DFT results

When a Si atom (in SiH3; bonded to 3 H, and to O of the surface) of the adsorbed product of the step O-H* + SiH3(NiPr2) → O-SiH3* + HNiPr2 on bixbyite-phase Y2O3(111) after hydroxylation, with 3.1 OH/nm² in bridging positions (surface coverage 0.52 nm⁻²) is calculated with r²SCAN+rVV10 (remark: the product may have lower forms), the shortest bond length Si-H is 1.49 Å, the longest bond length Si-H is 1.52 Å, the bond length Si-O (to the surface) is 1.61 Å and the height above the adsorbate-free surface's top heavy atom is 1.4 Å. We ran r²SCAN+rVV10 on a Si atom (in H8NSi3; bonded to 3 H and N; one of 2 alike) of the adsorbed product of the step N-H* + SiH3(NSi2H6) → N-SiH2(NSi2H6)* + H2 on NH2- and NH-covered beta-phase Si3N4(0001) (6.0 and 6.0 per nm², respectively) (surface coverage 0.67 nm⁻²) (remark: the product may have lower forms) and found that its shortest bond length Si-H is 1.48 Å, its longest bond length Si-H is 1.49 Å, its bond length Si-N is 1.73 Å and its height above the adsorbate-free surface's top heavy atom is 3.0 Å. When a Si atom (bonded to 3 H and N; one of 3 alike) of intact adsorbed trisilylamine on clean (101) face of TiO2 in the anatase structure (surface coverage 0.86 nm⁻²) is calculated with r²SCAN+rVV10 (remark: at best metastable, as a reacted form is lower), the shortest bond length Si-H is 1.47 Å, the longest bond length Si-H is 1.50 Å, the bond length Si-N is 1.73 Å and the height above the adsorbate-free surface's top heavy atom is 2.5 Å. When a Si atom (bonded to 3 H and Si, and to O of the surface) of intact adsorbed Si2H6 on bare monoclinic HfO2(-111) (coverage 0.76 per nm²) is calculated with r²SCAN+rVV10 (remark: at best metastable, as a reacted form is lower), the shortest bond length Si-H is 1.49 Å, the longest bond length Si-H is 1.65 Å, the bond length Si-Si is 2.40 Å, the bond length Si-O (to the surface) is 1.72 Å and the height above the adsorbate-free surface's top heavy atom is 1.1 Å.